Formula  Space group  Case  Functional  Remark  Specific surface energy [J m-2]  observed
Mn4Ni3As4 (3 1 0) surface  No. 215  -  DFT (r2SCAN)  -  1.26  -
WRuP  Pnma  (112) surface  DFT (r2SCAN)  -  2.09  -
Sc5O4 (0001) surface  No. 164  -  DFT (r2SCAN)  -  1.18  -
Sc2Al5Si (1 1 1) surface  No. 123  -  r2SCAN+rVV10  -  1.39  -
ZnGa2SnP4 (1 1 0) surface  No. 121  -  DFT (r2SCAN)  -  0.87  -
CrHfSbO6  P42nm  (110) surface  r2SCAN+U  -  1.36  -
perovskite SmScO3 (1 2 1) surface  -  -  DFT (r2SCAN)  -  1.37  -
CaAs2O6 (11-22) surface  No. 162  -  r2SCAN+rVV10  -  1.12  -
monoclinic Co4Al13  C2/m  (11-1) surface, no spin  DFT (r2SCAN)  -  1.43  -
fcc Co (3 3 1) surface  -  -  DFT (r2SCAN)  -  2.72  Co (Fm-3m): mean surface energy = 1.95 J/m² (solid at melting point)
NaGa2(N3)N2 (0 1 0) surface  No. 36  -  DFT (r2SCAN)  -  0.19  -
GeO2 (0 1 1) surface  No. 60  -  DFT (r2SCAN)  -  1.38  -
NaAlCr4O8  F-43m  (100) surface  r2SCAN+U  -  1.14  -
DyAlB4 (1 1 1) surface  No. 65  -  DFT (r2SCAN)  -  2.17  -
MgAl2Te4 (1 0 3) surface  No. 121  -  r2SCAN+rVV10  -  0.50  -
BaCdS2  R-3m  (10-11) surface  r2SCAN+rVV10  -  0.59  -
TiP2O7 (0 0 1) surface  No. 14  -  r2SCAN+rVV10  -  1.00  -
BeSi2CN2 (0 0 1) surface  No. 119  -  r2SCAN+rVV10  may be polar  5.57  -
TlIn2I3 (11-22) surface  No. 164  -  r2SCAN+rVV10  -  0.25  -
SrLa2O4 (3 0 1) surface  No. 122  -  DFT (r2SCAN)  perhaps lowered by a distortion  1.01  -
Sr3NbO5 (2 1 0) surface  No. 123  -  r2SCAN+rVV10  -  1.07  -
LaGa2N3 (0 1 0) surface  No. 36  -  DFT (r2SCAN)  -  1.21  -
ScMg4Al3B16 (0001) surface  No. 191  -  DFT (r2SCAN)  -  1.91  -
NiAs-type BaO (10-12) surface  -  -  DFT (r2SCAN)  -  0.65  -